DFT results

Formula	System	Functional	IP [eV]
GaBr2	(001) film, about 10 Å thick	TASK	7.1